Computed values

Co2GaGe in Fm-3m
functional: DFT-LDA
magnetization M: 0.3 μB/atom

K3MgCoBiO6 in C2
functional: TM
magnetization M: 0.2 μB/atom

RuPt3Ni2 in P3m1
functional: LAK
magnetization M: 0.8 μB/atom

Ba3Ti2Se6 in I4/mmm
functional: r2SCAN meta-GGA
remark: doubtful
magnetization M: 0.2 μB/atom

CrCdInF6 in P312
functional: r2SCAN+SOC
magnetization M: 0.3 μB/atom

SrCrGe in P4/nmm
functional: PBEsol+SOC
remark: not the ground state
magnetization M: 1.0 μB/atom

BaCrNiAs2 in I-4m2, +3.6% equibiaxial strain in (100), other strain components zero
functional: TASK
remark: doubtful
magnetization M: 0.4 μB/atom

Cr3WSb8 in P422, (110) in-plane biaxial strain of -2.4%
functional: r2SCAN+rVV10
magnetization M: 0.8 μB/atom

NiIr3Co4 in C222
functional: r2SCAN+rVV10
magnetization M: 1.2 μB/atom

Co2FeAl in Fm-3m, -1.5% uniaxial strain along [111]
functional: r2SCAN meta-GGA
magnetization M: 1.3 μB/atom
measured: unstrained Co2FeAl (L2_1, Fm-3m): saturation moment per atom = 1.23 μB

MoHgInF6 in P312, on the lattice of MoZnInF6
functional: DFT (PBEsol)
magnetization M: 0.3 μB/atom

AgMnInTe3 in P1, -3% biaxial strain in the (100) plane
functional: WC
magnetization M: 0.0 μB/atom